- Al1 Co6 Sc12 [Im-3, #204], temperature: 300: Boltzmann equation in r2SCAN (remark: without scattering by electrons or spins; metallic, and in good metals electrons carry most of the heat; the lattice part leaves out scattering by electrons, so may be too high) mean lattice thermal conductivity at 300 K by the Boltzmann equation in r2SCAN 2.58 W/(m K), lattice thermal conductivity in its worst direction at 300 K by the Boltzmann equation in r2SCAN 2.58 W/(m K), ratio of the best direction's lattice thermal conductivity to the worst's at 300 K by the Boltzmann equation in r2SCAN 1.00
- Si1 Tb1 Ti1 [P4/nmm, #129], temperature: 300: Boltzmann equation in r2SCAN (remark: without scattering by electrons or spins; metallic, and in good metals electrons carry most of the heat; the lattice part leaves out scattering by electrons, so may be too high) mean lattice thermal conductivity at 300 K by the Boltzmann equation in r2SCAN 14.00 W/(m K), lattice thermal conductivity in its worst direction at 300 K by the Boltzmann equation in r2SCAN 11.59 W/(m K), ratio of the best direction's lattice thermal conductivity to the worst's at 300 K by the Boltzmann equation in r2SCAN 1.31